Calculated properties

When Be3Zn3S4Te2 (P3m1, no. 156) is calculated with r²SCAN, the electron effective mass is 0.24 electron masses. We ran MGGAC on ZrMoWO8 (Cm, no. 8) (at 3 GPa) (remark: doubtful) and found that its electron effective mass is 1.20 electron masses. We ran HSE06+BSE on KBiTi2O6 (R3, no. 146) and found that its binding energy of the lowest direct exciton is 0.583 eV, its energy of the lowest bright exciton is 3.707 eV, its reflectance at 589 nm is 18.31 % and its refractive index at 589 nm is 2.496. When CS2 (P42/mnm) (at 0.5 GPa) is calculated with mBJ, the electron effective mass is 1.50 electron masses. When HfTiVN4 (Cmc21, no. 36) is calculated with PET-OMat-S (machine-learned potential), the volume is 10.1 Å³ per atom. When Ga4Se3S (P63mc, no. 186) is calculated with HSE06+D3(BJ), the computed smallest direct gap is 2.000 eV. We ran PBEsol on PbSiCSn (Pmm2, no. 25) and found that its formation energy is 0.63 eV per atom. When Ta8Ru3Zn (P4/mmm, no. 123) is calculated with r²SCAN, the volume is 16.5 Å³ per atom. We ran r²SCAN on FePdS2 (P-6m2, no. 187) and found that its density of states within about 0.2 eV of the Fermi level is 0.549 states/eV per atom, its mean Fermi velocity is 3.862 10⁵ m/s, its spin polarisation near the Fermi level is 29.50 % and its largest spin moment on one atom is 2.585 μB. When ScGe2 (Cmcm) (+2.25% shear strain between [100] and [001]) is calculated with r²SCAN, the density of states within about 0.2 eV of the Fermi level is 0.379 states/eV per atom, the energy relative to the unstrained cell is 2.507 meV/atom and the shear stress is 1.940 GPa. We ran r²SCAN on In8AlGaP6Bi4 (C2) and found that its formation energy is -0.19 eV per atom. When LiIn5S4Se4 (P-42m, no. 111) is calculated with r²SCAN, the volume is 26.9 Å³ per atom.